DFT results

We ran DFT (PBEsol) on the band of the bend of GeH bonded to Ge and two Si (2 modes per cell) at the reacting site after the step SiH4(g) → SiH3* + H* (at two bonded surface atoms (bare Ge and bare Ge)) on H/Si(110) (H-capped everywhere but the reacting site) (1.3 nm² cell) (remark: not checked against measurements; the product may have lower forms) and found that its IR intensity per cell with the field normal to the surface is 0.8 km/mol.

When the band of the twist of CH2 bonded to C and Si (mixed with the rock of CH3 bonded to C; the lower in wavenumber of 2 such; one mode per cell) at the reacting site after the step O-H* + Si(nPr)(OMe)3 → O-Si(nPr)(OMe)2* + MeOH on amorphous SiO₂ surface model (OH coverage = 4.1 nm⁻²) (1.5 nm² cell) is calculated with rev-vdW-DF2 (remark: not checked against measurements; one small patch, and a learned potential made the glass; the product may have lower forms), the IR intensity per cell with the field normal to the surface is 1.3 km/mol.